DFT results

HSE06@PBE gives CdO4SnZn [Imma, No. 74] a theoretical Eg (direct) of 2.082 eV.

r2SCAN meta-GGA gives a nanosheet of SeSn2Te (remark: doubtful: the k-points may have missed a band edge, or a crossing of bands) a theoretical Eg (direct) of 1.047 eV.